[HISS+SOC] Al1 Au4 Pd1(010) slab (Amm2, orthorhombic), 8.0 Å thin film: WF = 4.9 eV
[r2SCAN+rVV10+SOC] α-stannous oxide (P4/nmm, tetragonal), lead substitutional on tin, 1-in-16 replacement: energy of substitution = 0.4 eV
[r2SCAN+rVV10] Ag2 Ca1 Se4 Te1(110) slab (Imma, orthorhombic), 11.3 Å thin film: electron affinity = 4.9 eV
[DFT-HSE06] Bi3SeS3 (P21/m), Cl substituting for Se, 1 in 4 (remark: doubtful: it includes the strain energy of another functional's geometry): energy of substitution = 0.0 eV
[r2SCAN+SOC] C4 Ti2 V1 W1(11-20) slab (R3m, rhombohedral), 6.0 Å thin film (remark: doubtful: it includes the strain energy of another functional's geometry): E_surf = 3.2 J/m2
[HISS] TlSnCl3 (P-1), neutral Sn interstitial, 30-atom cell: calculated largest energy gap near the Fermi level = 1.937 eV, calculated E_gap (HOMO-LUMO) = 1.937 eV
[WC] Br2 Nb1 S2, iodine substitutional on bromine in a sheet, 1-in-12 replacement: ionization potential (IP) = 5.6 eV
[HSE06+D3(BJ)] Mg1 Sb4 Te7 (P-3m1, trigonal), lead substitutional on antimony (site 2 of 2), 1-in-12 replacement (remark: doubtful: the k-mesh, or the interpolation on it, may be too coarse): calculated largest energy gap near the Fermi level = 0.465 eV
[DFT-PBEsol] CaPdAlSi2 (I-4m2), Ga substituting for Si, 1 in 18: mean density of states in a window of roughly ±0.4 eV centred on E_F = 0.213 states/eV per atom
[r2SCAN+D3(BJ)] Nb1 O12 Sn2 Ta3 (P1, triclinic): V/N = 13 Å^3/atom
[DFT-r2SCAN] Rh6 V1 W1 (P-6m2, hexagonal): mean density of states in a window of roughly ±0.4 eV centred on E_F = 0.678 states/eV per atom
[BEEF-vdW] Nb1 Ni8 Pt3 (P3m1, trigonal), neutral boron in an interstitial position, vs. pure elements, 36 atoms/cell (remark: doubtful: it includes the strain energy of another functional's geometry): ΔE_f = 1.0 eV
[rev-vdW-DF2] η2-AlCu, neutral aluminum monovacancy (next to 6 Al and 6 Cu), Al-rich environment, 30 atoms per supercell (remark: doubtful: it includes the strain energy of another functional's geometry): ΔE_f = 0.8 eV
[DFT-r2SCAN] Na2LiRhH6 (Fm-3m), neutral Na vacancy, 40-atom cell: total spin moment per cell = 1 Bohr magnetons, largest on-site spin moment = 0.151 Bohr magnetons
[DFT-HSE06] Au1 Cu2 S4 Sb1 (I-42m, tetragonal): calculated largest energy gap near the Fermi level = 0.832 eV, calculated E_gap (HOMO-LUMO) = 0.330 eV
[WC] Nb1 V2(10-10) slab (P63/mmc, hexagonal), 13.1 Å thin film: WF = 3.6 eV